crystal	system	theory	remark	transition-state energy relative to the isolated neutral site and gas-phase H2O [eV]
O vacancy near the SiO2/4H-SiC interface on the polar basal-plane faces	2.6 Å into the amorphous SiO2 from interface 2, the C face, (000-1), of 4H-SiC against SiO2, total charge 0, reaction: Si-Si + H2O → Si-OH + H-Si	r2SCAN+rVV10	one path at one site in one model; the top is that of the reactants' approach, before the bond breaks; the bond breaks after this top; not checked against measurements	0.57
a regular Si-O bond near the interface of HfSiO4 on Si(001)	0.1 Å into the Si from interface 1, the upper (001) face of Si against HfSiO4, total charge 0, reaction: among the atoms of Si-O + H2O, a step that breaks O-H and forms Si-O and O-H	HISS	one path at one site in one model; a more direct path may be much lower; not checked against measurements	1.54